[optB88-vdW//r²SCAN+rVV10] clean ruthenium (0001) surface, reaction HfCp(NMe2)3 → C11H22HfN3* + H* (by C-H scission; HfCp(NMe2)3 = (cyclopentadienyl)tris(dimethylamido)hafnium) at a full inhibitor layer of butylamine (bound by BuNH2 → C4H10N* + ½ H2; 2.5 per nm²), less one molecule per cell,, 1.57 nm² supercell (remark: not checked against measurements): ΔE_rxn (separated reactants → adsorbed products) = -1.78 eV
[RPBE//rev-vdW-DF2] the reaction SiBr* + H* → HBr* + Si* on Mo(321) (remark: not checked against measurements): reaction energy with each species adsorbed separately = 0.84 eV